First-principles data

1. zinc-blende GaAs in F-43m, Mo interstitial defect (Mo_i), energetically preferred configuration in each charge state: DFT-HSE06 isotropic elastic dipole in charge state 0 (positive for lattice expansion) 2.8 eV